Computed values

Calculations on an N atom (bonded to 1 H at 1.01 Å and 2 Si at 1.71 to 1.75 Å; 5.1 Å from the defect's centre; 2.9 Å into the amorphous Si3N4 from the other interface) at an N vacancy (charge 0; spin moment 1 μB; 5.8 Å into the amorphous Si3N4 from the interface) in a stack of SiO2-covered Si3N4 with PBEsol ΔSCF on HSE06 geometries (remark: atoms' shifts narrowly missed their lab check; one small model of the interface; atoms move off their sites; a lower structure may be missing) yield an initial-state component of the N 1s CLS vs. the same atom in the defect-free cell of 0.15 eV and a ΔEB^final(N 1s), screening term only, vs. the same atom without the defect of -0.05 eV.
With r2SCAN ΔSCF on r2SCAN+rVV10 geometries, we obtain for an N atom (in C12H29N3Ta; bonded to 2 C and Ta) of the adsorbed product of the step Ta(NtBu)(NEt2)3 → Ta(NtBu)(NEt2)2* + NEt2* on clean TiN(100) (areal coverage of 0.86 per square nanometer) (remark: its lab check passed, but had no case like this; the product may have lower forms) a N 1s BE shift from the substrate line (initial-state part only) of 0.90 eV.
With r2SCAN ΔSCF on r2SCAN+rVV10 geometries, we obtain for an N atom (bonded to 2 C and Ti; one of 2 alike) of intact adsorbed Ti(NMe2)4 on clean Ge(100)-p(2×2) surface with asymmetric dimers (areal coverage of 0.78 per square nanometer) (remark: not checked against measurements) an initial-state part of the N 1s shift (relative to N bonded to 2 C and Ti in gaseous Ti(NMe2)4) of 1.98 eV.
With r2SCAN ΔSCF on r2SCAN+rVV10 geometries, we obtain for an N atom (in a molecule with no bond to the surface; bonded to 2 C and Si) of intact adsorbed trimethyl(pyrrolidino)silane on Ru(0001) with 1 ML of H in fcc sites (areal coverage of 0.99 per square nanometer) (remark: not checked against measurements) an initial-state part of the N 1s shift (relative to N bonded to 2 C and Si in gaseous SiMe3(NC4H8), after adding the adsorbate-free surface's work function) of 0.94 eV.
With r2SCAN ΔSCF on r2SCAN+rVV10 geometries, we obtain for an N atom (bonded to N and O) of intact adsorbed N2O on bare (0001) face of beta-Si3N4 (areal coverage of 0.67 per square nanometer) (remark: its lab check passed, but had no case like this; the surface is metastable, as it has a lower form) a N 1s BE shift from the substrate line (initial-state part only) of 4.19 eV.